## LiNi3Ga4 (Im-3m), (110) surface, sites: 2
the study of adsorption in the RPA (on RPBE's orbitals and structures) results
RPA energy of atop CO relative to its most stable non-atop site: -0.11 eV

## Ga3ZnTi2(131) slab (Cmmm, #65)
the study of adsorption in the RPA (on RPBE's orbitals and structures) results
RPA energy of atop CO relative to its most stable non-atop site: 0.35 eV